Simulation summary

* ScGe2TaO8 (I-4m2), Cl substituting for O (site 1 of 2), 1 in 32: MACE-MPA-0 (machine-learned potential) substitution energy E_sub 2.97 eV